Simulation summary

compound & symmetry & case & method & remark & result \\
\hline
Ir5B4 & P63/mmc, No. 194 & - & PET-OMat-S (machine-learned potential) & - & shear modulus (Hill average) 102.6 GPa; Young's modulus (Hill average) 275.8 GPa; elastic constant C11 420.5 GPa; elastic constant C12 275.1 GPa; elastic constant C13 236.7 GPa; elastic constant C33 340.3 GPa \\
AlGaCO & P3m1, No. 156 & - & PBEsol & doubtful: the average over energy may be far from the value at the Fermi level itself, and can even change the other way & density of states within about 0.2 eV of the Fermi level 0.128 states/eV per atom \\
Fe2CaF8 & I422, No. 97 & - & PBE+U & - & lattice constant a 5.219 Å; lattice constant c 10.94 Å \\
K2ClBr & C2/m, No. 12 & +6.75% shear strain between [100] and [010] & HSE06 & - & computed band gap 5.82 eV \\
AlGaSb2 & R3m, No. 160 & -0.75% uniaxial strain along [0001] & PBEsol & - & lattice constant a 4.351 Å; lattice constant c 21.11 Å; density 4.898 g/cm³; mean distance to the nearest neighbour 2.649 Å; shortest distance from Ga to its first shell of neighbours 2.641 Å; longest distance from Ga to its first shell of neighbours 2.655 Å \\
MnRbCsCl4 & I4mm, No. 107 & spins alternating (001) planes & r2SCAN & - & largest spin moment on one atom 4.555 μB \\
MgGe2WO5 & P3m1, No. 156 & - & r2SCAN & doubtful: it includes the strain energy of another functional's geometry & energy of formation -1.36 eV per atom \\
CuPt-ordered GaInSb2 & - & -1.2% biaxial strain in the (0001) plane & TPSS & - & energy relative to the unstrained cell 2.982 meV/atom; mean in-plane stress, positive in tension -1.139 GPa \\